Calculated properties

DFT-HSE06 gives dolomite-type BaTi(BO3)2 [R-3] a net magnetic moment μ of 0.00 μB per atom.
r2SCAN+rVV10 predicts that skutterudite RhAs₃ has a net magnetic moment μ of 0.00 μB per atom.